DFT results

## IrV3 (No. 225), neutral vacancy on the Ir sublattice (v_Ir), 32-atom cell
r2SCAN results
mean outward displacement of first-shell atoms from the defect site: -0.081 Å
max. displacement of host atoms: 0.081 Å

## PbPt12Sn3 (No. 229)
PBEsol results
ΔE_f: -0.3 eV per atom

## Br6Ca2Mn (No. 12), nanosheet, 2 layers
HSE06 results
calculated band gap: 4.6 eV

## In5Ti2(100) slab (No. 127), 9.9 Å film
PET-OMat-S (machine-learned potential) results
surface energy σ: 1.0 J m⁻²

## CuKTe(11-20) slab (No. 194), 4.4 Å film
PBEsol results
calculated band gap: 2.0 eV

## Ba3H10Rh2Sr (No. 25)
HSE06 results
ΔE_f: -0.7 eV per atom

## In5AlAs6 (P31m), (10-10) surface, 19.1 Å film
HSE06 results
calculated min. direct gap: 1.237 eV

## AlPt4Si3Sr2 (No. 21), Sr-site Eu (Eu_Sr), 1 in 6
PBEsol results
lattice constant a: 5.998 Å
lattice constant b: 5.979 Å
c-axis lattice parameter: 10.10 Å
average bond length at the dopant site (16 nearest neighbors): 3.250 Å
ΔV/V (per-atom volumes): -0.627 %

## TaV3Cr2Co2 (I4mm)
PET-OMat-S (machine-learned potential) results
atomic volume: 13 Å3/atom

## F6KRh (No. 148)
LDA results
magnetic moment: 0.2 μB per atom

## AlInS3 (No. 36), nanosheet, 1 layer
r2SCAN+D3(BJ) results
energy of cleavage: 0.3 J m⁻²

## CdCu2SiTe4 (No. 39)
PBEsol+D3(BJ) results
calculated band gap: 0.0 eV